Computed values

compound & symmetry & system & theory & remark & result \\
\hline
the aqueous cleavage of the Si-O bond of Si(OH)-O at a corner of the cube Si8O12, whose other corners bear H (a cluster model of SiO2) by HF & - & 3 further explicit waters, etchant at 1 mol/L, associative path & LC-ωPBE-D3(BJ)/SMD//B3LYP-D4 & this method missed its lab check; the change with temperature is unreliable & log10 of the Eyring rate constant per bond (s⁻¹) at 80 °C and 1 M etchant 2.2 \\
otherwise unpassivated GaAs(110) surface & - & reaction H* + H* → H2(g) (recombinative desorption) at two bonded surface atoms (Ga-H and As-H), in-plane supercell area 1.35 nm² & transition-state theory on ωB97M-V//r2SCAN+rVV10 & r2SCAN+rVV10 missed its lab check on barriers; a higher saddle may lie on the way & log10[k(400 °C)/s⁻¹] 1.3; log10[k(550 °C)/s⁻¹] 3.5; log10[k(700 °C)/s⁻¹] 5.0 \\
bare Ru(0001) & - & surface Ru atom (bonded to 9 Ru, and to S of the adsorbate; level with the adsorbate-free surface's top heavy atom; one of 2 alike) beside intact adsorbed PhSH, coverage 0.99 per nm² & r2SCAN+rVV10 & at best metastable, as a reacted form is lower & shortest Ru–Ru bond length 2.60 Å; longest Ru-Ru bond distance 2.76 Å; Ru–S bond length to the adsorbate 2.35 Å \\
Al(CH₃)Cl₂(a) → AlCl₂(a) + CH₃(a) on the nickel (111) surface & - & - & r2SCAN+rVV10//rev-vdW-DF2 & the same calculation in rev-vdW-DF2 missed its lab check; no saddle, as the path falls straight to the products & highest energy on the proposed pathway, relative to the vapour-phase reactant -1.95 eV \\
Cu & Fm-3m & in compression along [110], other stresses relaxed & r2SCAN & - & lowest vibrational frequency of a small supercell strained 4% in compression (rigid translations removed, imaginary shown as negative) 3.10 THz; lowest vibrational frequency of a small supercell strained 6% in compression (rigid translations removed, imaginary shown as negative) 2.77 THz \\
yttrium–silicon co-doped tetragonal HfO₂ (P42/nmc), on 12.5% and 6.25% of cation sites respectively, with 3.12% of O sites vacant as compensation & - & zero external stress, random alloy modelled by one Hf₂₆Y₄Si₂O₆₂ SQS & r2SCAN+rVV10 & the tetragonal cell is distorted, and is tetragonal only on average; the cell is held, and may deform if free & effective polar-mode frequency 227 cm⁻¹ \\
amorphous In-Ga oxide (In:Ga = 2:1) & - & O atom (bonded to 3 In and 1 Ga; 3.59 Å from the defect) at interstitial H (charge +1; as a hydroxyl; nearest metals Ga at 2.5 Å, Ga at 2.6 Å, In at 2.7 Å, In at 2.8 Å and In at 2.9 Å) & LAK on r2SCAN geometries & such values missed their lab check; a learned potential made the glass & electric quadrupole coupling constant C_Q of the O-17 nucleus 1.72 MHz \\
gas-phase dissociative electron attachment e⁻ + IrCp(py) → Ir(py)⁻ (as loosely held pieces) + Cp & - & py: pyridine & ωB97M-V//ωB97X-D3(BJ) & not checked against measurements; a ground state's spin is unsure & minimum energy thermochemically required for the reaction at 0 K 4.58 eV \\